DFT results

Ga7As6Bi (I-4m2) / GGA-PBEsol / c44 43.91 GPa / ν (Hill average) 0.263 / longitudinal wave speed cL in a polycrystal 4.412 km s⁻¹ / polycrystalline transverse sound velocity 2.502 km s⁻¹ / Debye temperature ΘD from the average sound velocity 287.9 K